| Formula | Space group | Case | Theory | Remark | Defect formation energy at mid-gap [eV] |
|---|---|---|---|---|---|
| tetragonal MgGeN2 (magnesium germanium nitride) | No. 122 | N self-interstitial, in equilibrium with the phases into which the crystal would decompose | r²SCAN with HSE06 band edges | - | 4.77 |
| monoclinic CaLaAgTe3 | No. 11 | N incorporated on the Te sublattice, site 2e at 0.58 0.25 0.34, in the growth that favours it most | r²SCAN+rVV10 with HSE06 band edges | further charges may be stable | 3.11 |
| monoclinic YP5 (yttrium pentaphosphide) | No. 11 | C incorporated on the P sublattice, site 4f at 0.38 0.59 0.05, in the growth that favours it most | r²SCAN with HSE06 band edges | - | 2.27 |
| orthorhombic Ag2SnTeSe2 | No. 36 | Al incorporated on the Sn sublattice, in the growth that favours it most | r²SCAN+rVV10 with HSE06 band edges | - | 0.45 |